First-principles data

* Pb2HgS2I2 (space group C2/m): rev-vdW-DF2 E_f -0.64 eV/atom
* Mo₂SSeTe₂ (space group No. 156): evGW@r2SCAN calculated bandgap 0.73 eV